H interstitial at the SiO2/Si0.75Ge0.25(110) interface (Si0.75Ge0.25 strained to Si), Si0.75Ge0.25, 0.2 Å from interface 1, bonding to Si: 1 at charge +1, 1 at charge -1 by TASK (remark: one site in one model; one charge is only metastable; its rebonding leaves an atom further out short of a bond; the same calculation in HSE06 missed its lab check) -> transition level above valence band of Si0.75Ge0.25 (+1/0) 0.83 eV